Calculated properties

In experiments on unstrained Al4C3 (R-3m), the band gap is 3.0 eV (approximate value). LDA gives rhombohedral aluminum carbide (-0.75% isotropic strain within the (112̄0) plane) a computed electronic band gap of 1.21 eV. PET-MAD-S 1.6 (machine-learned potential) predicts that CsAg₂Cl₂I (P2₁/m) has a volume of 33.6 Å³ per atom. r²SCAN predicts that Cs₂SnCl₅Br (I4mm) has a total (electronic + ionic) dielectric constant of 5.6. r²SCAN predicts that CoNi₄ (Immm) has a volume of 10.5 Å³ per atom. MACE-MPA-0 (machine-learned potential) predicts that ZrPS (P4/nmm) has a formation energy of -1.25 eV per atom. PBEsol+DMFT gives Ba₂FeO₃ (Immm) a largest local d moment surviving at long times in the paramagnet of 3.808 Bohr magnetons and a largest instantaneous d-electron local moment of 3.854 Bohr magnetons. PBEsol predicts that HfTiCu (P4/nmm) has a volume of 16.4 Å³ per atom. LMBJ predicts that ScSbO₄ (Cmmm) has a hole eff. mass (directional harmonic avg.) of 2.215 m0. Experiment gives MnO (Fm-3m) an ordered moment of 5 μB (for Mn, neutron diffraction). HSE06 gives manganese(II) oxide (F4̄3m) a maximum phonon frequency at Γ (simulation cell) of 500.4 cm^-1 and a highest spin magnetic moment among all atomic sites of 4.314 Bohr magnetons. PBEsol predicts that LaBi₄AgS₈ (R3m) has a volume of 28.2 Å³ per atom. r²SCAN predicts that Ba₂Au₄ZnGaIn₂ (C222) (+2% isotropic strain within the (001) plane) has a computed electronic band gap of 0.00 eV. PBEsol predicts that LaIr2B2N (I4/mmm) has a formation energy of -1.00 eV per atom. PBEsol gives RbHgAuS2 (Cmme) a mean clamped-ion dielectric constant of 5.932 and a zero-frequency electronic refractive index (directional average) of 2.436. SevenNet-0 (machine-learned potential) gives Mn₂PtGe (P4/mmm) (uniaxial [100] strain of -3.6%) (remark: without LO-TO splitting) a highest-frequency Γ mode without LO–TO splitting of 187 cm^-1. WC predicts that B33 NiTi (Cmcm) (-1.5% (001) biaxial strain, out-of-plane dimension fixed) has a DOS within ~0.2 eV of EF of 0.670 states/eV per atom and an average vF of 2.150 10⁵ m/s. PBEsol gives barium hexafluoroiridate(IV) (R3̄m) a formation energy of -2.45 eV per atom.